Calculated properties

near-interface oxygen vacancy at SiO₂/4H-SiC(1-100), d = 5.5 Å from interface 2 into a-SiO₂, local coordination 2 × Si by HSE06 hybrid DFT (remark: one site in one model; a metastable level; this method missed its lab check) -> vertical level above valence band of 4H-SiC (charge +2 to +1) 3.01 eV, relaxation energy after the vertical transition (charge +2 to +1) 1.91 eV, mass-weighted displacement ΔQ between the charge states (+2/+1) 2.6 amu^½ Å